{"compound": "Si₀.₅Ge₀.₅(100) with Si–OH and Ge–H on every dimer, alternating sides along the dimer row", "system": "surface Ge atom (bonded to H and 2 Ge, and to Cl of the adsorbate; 1.6 Å below the adsorbate-free surface's top heavy atom) beside reacted Cl2 (split into Cl (on Ge) and Cl (on Si)), adsorption density 0.82 nm⁻²", "method": "r²SCAN+rVV10", "remark": "one random arrangement of the alloy; other products may be lower", "d(Ge–H) [Å]": 1.55, "minimum bond distance r_min(Ge–Ge) [Å]": 2.42, "largest bonded Ge–Ge distance [Å]": 2.44, "Ge–Cl bond length to the adsorbate [Å]": 2.22}